formula & case & functional & remark & net Mo loading per cycle at T = 400 °C [atoms/nm²] \\
\hline
thermal ALD of molybdenum films on Mo(321) by sequential exposures to Mo(N(CH$_3$)$_2$)4 and Si$_2$H$_6$ & doses: 10 Pa for 2 s then 100 Pa for 10 s, with 5 s purges & a mean-field microkinetic model on optB88-vdW//rev-vdW-DF2 (worse than guessing on published processes) & this model missed its lab check; every site acts as a step edge in the model; the model has no sink for the precursor's carbon, so any that stays limits growth; saturation is unsure, as dense layers rebuild the surface; no growth of Mo, with solid Si favoured; that may be false, as this functional puts deposition too far uphill & 0.00 \\